Computed values

compound; symmetry; case; theory; largest lasting moment of a d shell in the paramagnet [μB]; largest instantaneous moment of a d shell [μB]
monoclinic F6FeY; C2/m; two-dimensional structure, 1-layer; PBEsol+DMFT; 4.805; 4.824
RbNiInCl6; P312; -; PBEsol+DMFT; 1.877; 1.911
cubic Mo3V; Fm-3m; Cr_{V}, 1/8 substitution; PBEsol+DMFT; 0.156; 1.996
hexagonal N2VY; P63/mmc; -; PBEsol+DMFT; 0.097; 1.715